First-principles data

DFT (r2SCAN) gives Se_Ge at the perfect screw dislocation in germanium (Ge) (No. 227) (Burgers vector 1/2⟨110⟩, line along ⟨110⟩, core structure: glide set, reconstructed with a double period, one defect per 16.1 Å of line) a distance from Se to its nearest atom (at the core, charge 0) of 2.44 Å, a Löwdin charge of Se (at the core, charge 0) of -0.15 e, a distance of its best site from the core's centre (charge 0) of 0.8 Å and an excess Voronoi volume of its best site in the clean core (charge 0) of 5.5 %.